{"compound": "Al2GaSc3P6", "space_group": "C222", "method": "PET-OMAD-S (machine-learned potential)", "remark": "doubtful: the cell and its end members may not have kept one structure", "energy of mixing from Ga2AlP3 and Sc2AlP3 in the C222 structure [meV/atom]": -22.61}